Computed values

| crystal | symmetry | functional | shortest Cu–Cu distance [Å] | nearest-neighbour bond length d(Hf–Cu) [Å] | nearest-neighbour bond length d(Sc–Cu) [Å] |
|---|---|---|---|---|---|
| Cu6HfSc | Pmm2 | r²SCAN | 2.51 | 2.67 | 2.67 |